Q: What does HSE06 give for MoPt2-type WPt2 (+3% biaxial strain in the (001) plane, other dimensions held)?
A: The density of states within about 0.2 eV of the Fermi level is 0.439 states/eV per atom, the mean Fermi velocity is 6.735 10⁵ m/s, the energy relative to the unstrained cell is 59.50 meV/atom and the mean in-plane stress, positive in tension is 19.53 GPa.

Task: estimate the HSEsol result for Y2GeS (space group R-3m).
Answer: density of states within about 0.2 eV of the Fermi level 0.180 states/eV per atom and mean Fermi velocity 5.791 10⁵ m/s